At the vdW-DF2 level, Ti$_3$SiC$_2$ MAX phase shows a B$_0$ of 159 GPa. In experiments on it, the bulk modulus is 206 GPa (MAX phase). At the HSE06+D3 level, chalcopyrite CuAlS2 (I-42d) shows a computed band gap E$_g$ of 3.14 eV. Measurements on it find a band gap of 3.6 eV (chalcopyrite). At the MS2 level, monoclinic ordered Ba$_{0.6}$Sr$_{0.4}$TiO$_3$ (C2/m) shows an a-axis length of 16.769 Å, a b-axis lattice constant of 5.595 Å, a unit cell dimension c of 6.851 Å and an angle between the a and c axes of 105.80 deg. According to r2SCAN+U, red bronze KMo$_3$O$_9$ has a computed lowest direct bandgap of 0.86 eV.